DFT results

compound	symmetry	system	measured	functional	remark	conduction-band effective mass [m0]
Hg3SbI3	Pm	-	-	DFT-LDA	doubtful: the gap is so narrow that the bands may be inverted	0.04
CuAgN2C2O2	P-1	P-1 order with 100% unlike pairs	-	rev-vdW-DF2	-	1.50
tetragonal Na2CuSbS4	I-42m	-	-	r2SCAN meta-GGA	-	0.29
hexaiodobenzene (C6I6)	-	-	-	r2SCAN+D3(BJ)	-	0.65
orthorhombic CS2	Pbcn	-	-	EV93	doubtful	1.85
Mg3Se2S	Pm	-	-	r2SCAN meta-GGA	-	0.24
orthorhombic Zn3SeTe2	C222	-1.5% biaxial strain in the (001) plane	-	r2SCAN meta-GGA	-	0.09
InGa5B2N8	R3m	-	-	GGA-PBEsol	-	0.26
Sc2BiSbSe6	Cm	-	-	r2SCAN+D3(BJ)	-	0.64
triclinic C6H12N2O8	P-1	at 2 GPa	-	HSE06+D3	doubtful	3.71
triclinic Ag3AuCd2O8	P-1	-1.2% biaxial strain in the (010) plane	-	r2SCAN meta-GGA	doubtful	2.76
monoclinic ordered Sn0.5Ge0.5Se	Pm	+1.5% uniaxial strain along [010]	-	DFT-LDA	-	0.28
C16H8Te3	P212121	-	-	rVV10	-	3.73
orthorhombic BaTiO3	Amm2	+4.5% shear strain between [010] and [100]	BaTiO3 (P4mm): electron mass 6.5 m_e (n-type)	r2SCAN meta-GGA	-	0.85
Al4Si3GeO14	R-3m	-	-	mBJ	-	0.57
W3Se2Te4	P3m1	+1.6% uniaxial strain along [1-100]	-	rev-vdW-DF2	-	0.45